Computed values

PET-MAD-S 1.6+D3(BJ) (machine-learned potential) predicts that the (100) face of tetragonal Na3AsSe4 (No. 114) (18.6 Å thick film) has a surface energy σ of 0.4 J/m^2. PBE+D3(BJ) predicts that a sheet of VS2 (R-3m) (3 layers) has an energy of cleavage of 0.6 J/m^2. DFT (r2SCAN) gives CsRb3Au7Sn2 (R3m) a theoretical density of 8.317 g/cm^3, a nearest-neighbor distance averaged over all atoms of 2.948 Å, a lattice parameter a of 6.892 Å, a lattice constant c of 29.20 Å, an average distance d_avg from Cs to the 17 nearest atoms of 3.907 Å and an average distance d_avg from Rb to the 17 nearest atoms of 3.952 Å. RPBE gives the (100) surface of NaZnSb (P4/nmm) (4.4 Å film) (remark: doubtful: it includes the strain energy of another functional's geometry) a surface energy σ of 0.4 J/m^2. DFT-LDA gives a sheet of AgP2SbSe6 (C2) (2 layers) a valence band maximum below the vacuum level of 5.6 eV. DFT (PBE) predicts that tetragonal CsRb4Ca2As3 (No. 139) has a lattice parameter a of 5.454 Å, a lattice constant c of 25.48 Å, a theoretical density of 3.416 g/cm^3, a nearest-neighbor distance averaged over all atoms of 3.429 Å and a shortest nearest-neighbor distance of 3.062 Å. WC gives tetragonal Ba2FeTaO6 (barium iron tantalate) (No. 123) (remark: not the ground state) a mean density of states in a window of roughly ±0.4 eV centred on E_F of 0.198 states/eV per atom, a spin polarization near the Fermi level of -45.32 % and a largest on-site spin moment of 3.367 μ_B. DFT (PBE) gives orthorhombic ordered Al0.75In0.25P0.25As0.75 (No. 25) a bulk modulus B_0 of 66 GPa.